{"compound": "Ge₂SiC(11-20) slab", "space_group": "P3m1, No. 156", "system": "slab thickness = 7.0 Å", "method": "PET-MAD-S 1.6 (machine-learned potential)", "specific surface energy [J/m^2]": 0.67}